{"compound": "AgCuF6", "space_group": "R-3", "system": "(10-10) surface, 4.5 Å film", "method": "r2SCAN+rVV10", "largest spin moment on one atom [μB]": 0.000}
{"compound": "Pt12GaSn3", "space_group": "P4/mmm", "method": "SOGGA", "density of states within about 0.4 eV of the Fermi level [states/eV per atom]": 0.400}
{"compound": "Au9AgIn2", "space_group": "P4/mmm", "system": "neutral In interstitial, 24-atom cell, from the pure elements", "method": "DFT (PBEsol)", "formation energy [eV]": 3.92}
{"compound": "TiSn2S2Se4", "space_group": "P-3m1", "system": "phosphorus substituting for selenium (next to 3 Ti), 1/16 substitution", "method": "TASK", "remark": "doubtful: the moment doesn't fit the electron count, so bands are partly filled on this k-mesh", "net spin moment of the cell [μB]": 0.556, "largest spin moment on one atom [μB]": 0.082}